crystal	symmetry	case	theory	result
As2Sc3Se	No. 164	at the lattice parameters of Sc3As2S	r2SCAN meta-GGA	mean nearest-neighbour (NN) spacing 2.673 Å; avg. NN distance at the Se site (6 neighbors) 2.760 Å
MnFe3Ga4	P4/mmm	on the lattice of MnFe3Al4	DFT (PBEsol)	mean nearest-neighbour (NN) spacing 2.466 Å; average first-shell bond length around the Ga site 2.630 Å
Cu3Rh	No. 139	+2.4% [100]/[001] shear strain	r2SCAN meta-GGA	mean nearest-neighbour (NN) spacing 2.538 Å; shortest center-to-vertex distance in the Cu coordination polyhedron 2.535 Å; longest Cu–neighbour distance in the first coordination sphere 2.620 Å
Ag7Ge	No. 225	(001)-plane biaxial strain: +1%, cell clamped out of plane	r2SCAN meta-GGA	mean nearest-neighbour (NN) spacing 2.918 Å; shortest center-to-vertex distance in the Ge coordination polyhedron 2.918 Å; longest Ge–neighbour distance in the first coordination sphere 2.933 Å
Zr3IrCo2	P-3m1	on the lattice of Ti3IrCo2	DFT (PBEsol)	mean nearest-neighbour (NN) spacing 2.525 Å; average first-shell bond length around the Zr site 2.723 Å
ordered HgSnS0.5Te1.5	No. 47	at the lattice parameters of Pb2Sn2STe3	r2SCAN meta-GGA	mean nearest-neighbour (NN) spacing 3.054 Å; avg. NN distance at the Hg site (6 neighbors) 3.168 Å
Ce2O2S	No. 164	(0001)-plane biaxial strain: +3%, cell clamped out of plane	DFT (PBEsol)	mean nearest-neighbour (NN) spacing 2.445 Å; shortest center-to-vertex distance in the S coordination polyhedron 2.991 Å; longest S–neighbour distance in the first coordination sphere 2.991 Å
USiS	P4/nmm	+2.4% biaxial strain in the (001) plane, other dimensions held	DFT (PBEsol)	mean nearest-neighbour (NN) spacing 2.708 Å; shortest center-to-vertex distance in the S coordination polyhedron 2.719 Å; longest S–neighbour distance in the first coordination sphere 2.753 Å